Simulation summary

crystal & functional & calculated TASK lowest direct band gap minus fundamental band gap [eV] \\
\hline
tetragonal YSF & TASK & 0.00 \\